DFT results

r²SCAN+U run on F1 O5 V3 (Pmn2_1) finished: formation energy from the elements = -2.61 eV/atom
DD-r²SCANH with spin-orbit coupling run on calcium selenate (Cmce) finished: calculated electronic band gap = 8.09 eV
r²SCAN run on TaVS6 (P-1) finished: formation energy from the elements = -0.81 eV/atom
r²SCAN+rVV10 run on PtAu2O5 (P21/m) finished: net magnetic moment μ = 0.00 Bohr magnetons per atom
r²SCAN run on potassium sodium boride K2Na3B3 (P4mm) (remark: the magnetic order is undecided) finished: max. atomic moment = 0.11 Bohr magnetons, magnetisation μ0M = 0.00 T, modulus of the electron spin polarization P(EF) = 2 %
r²SCAN+U+rVV10 run on nickel iridium chloride NiIrCl5 (P-1) finished: calculated electronic band gap = 0.97 eV
r²SCAN run on strontium zirconium niobium nitride SrZr2NbN5 (P6_3/mmc) finished: formation energy from the elements = -1.41 eV/atom
r²SCAN run on lead ruthenium oxide Pb2RuO4 (P4_2/mbc) finished: density = 8.30 g cm⁻³, decomposition energy ΔEd (compound minus competing phases) = 26 meV per atom, E_coh = 4.54 eV/atom